Calculated properties

Formula	Symmetry	Case	Method	Remark	Mean density of states in a window of roughly ±0.4 eV centred on EF [states/eV per atom]
Cr4 Ga1	I4/m	vanadium on the Cr site, 12.5% V doping	HISS	doubtful: the average over energy may be far from the value at the Fermi level itself, and can even change the other way	0.368
Ir2RhPt	P4/mmm	neutral Pt-on-Ir antisite, 32-atom cell	HSE06	-	1.001